perovskite modification of GdScO3, (110) film, 0% epitaxial strain, P-1 structure, pseudocubic cell with a ≤ b
functional: r²SCAN+rVV10
remark: not checked against measurements
lattice parameter a: 3.949 Å
lattice parameter b: 3.950 Å
lattice parameter c: 3.949 Å
unit-cell volume per formula unit (V/Z): 61.56 Å³
mean bridging-anion bond angle between neighbouring octahedra: 141.4 deg
greatest deviation of any interaxial angle from 90°: 1.4 deg

perovskite BaZrO3 with 1 Y for Zr and 1 interstitial H in 8 formula units, lowest arrangement found, stress-free, space group P1, pseudocubic axes a ≤ b ≤ c
functional: PBEsol
remark: not checked against measurements
lattice parameter a: 4.180 Å
lattice parameter b: 4.206 Å
lattice parameter c: 4.220 Å
unit-cell volume per formula unit (V/Z): 74.19 Å³
mean bridging-anion bond angle between neighbouring octahedra: 167.9 deg
greatest deviation of any interaxial angle from 90°: 0.4 deg

sphalerite-structure AlN:(B,Gd) with 4.17 at.% B and 4.17 at.% Gd relative to all cations, σ = 0, single SQS configuration, Al44B2Gd2N48
functional: PBEsol
remark: not checked against measurements
lattice parameter a: 4.384 Å

O-doped layered hexagonal AlN, held flat, with O on 6.25% of anion sites and 2.08% of cation sites vacant for compensation, clamped to the wurtzite phase's (0001) plane at -2% biaxial strain, Al47N45O3 cell
functional: PBEsol
remark: not checked against measurements
lattice parameter a: 3.052 Å
lattice constant c: 4.502 Å

Hf0.5Zr0.5O2 (polar orthorhombic, No. 29) doped with Y and W on 6.25% and 3.12% of the cation sites respectively, σ = 0, single SQS configuration, Zr15Hf14Y2WO64
functional: r²SCAN+rVV10
remark: not checked against measurements
lattice parameter a: 5.262 Å
lattice constant b: 5.054 Å
lattice constant c: 5.078 Å

yttrium-doped, cation-deficient ZnO, hexagonal BN-like polymorph with planarity enforced, 12.5% dopant and 6.25% compensating vacancies on cation sites, σ = 0, single SQS configuration, Zn39Y6O48
functional: LDA
remark: not checked against measurements
lattice parameter a: 3.413 Å
lattice constant c: 4.420 Å

planar-constrained hexagonal h-ZnO with 4.17% of the cations replaced by Na and 4.17% by Al, σ = 0, single SQS configuration, Zn44Na2Al2O48
functional: r2SCAN
remark: not checked against measurements
lattice parameter a: 3.425 Å
lattice constant c: 4.447 Å

sphalerite-structure GaN:(Mg,Sn) with 4.17 at.% Mg and 4.17 at.% Sn relative to all cations, σ = 0, single SQS configuration, Ga44Mg2Sn2N48
functional: PBEsol
remark: not checked against measurements
lattice parameter a: 4.525 Å

hafnium-doped, cation-deficient AlN, hexagonal BN-like polymorph with planarity enforced, 6.25% dopant and 2.08% compensating vacancies on cation sites, on a wurtzite-phase (0001) template at -3% epitaxial strain, single quasirandom Al44Hf3N48 supercell
functional: PBEsol
remark: not checked against measurements
lattice parameter a: 3.053 Å
lattice constant c: 4.682 Å

rock salt AlN with Be on 25% of the cation sites and Hf on 25% of the cation sites, stress-free, one quasi-random Al24Be12Hf12N48 cell
functional: r2SCAN
remark: not checked against measurements
lattice parameter a: 4.231 Å

Li/P co-doped rocksalt GaN with 4.17% Li and 4.17% P on the cation sites, σ = 0, single SQS configuration, Ga44Li2P2N48
functional: LDA
remark: not checked against measurements
lattice parameter a: 4.185 Å

sphalerite-structure GaN:(Mg,Ge) with 16.7 at.% Mg and 16.7 at.% Ge relative to all cations, σ = 0, single SQS configuration, Ga32Mg8Ge8N48
functional: r2SCAN
remark: not checked against measurements
lattice parameter a: 4.519 Å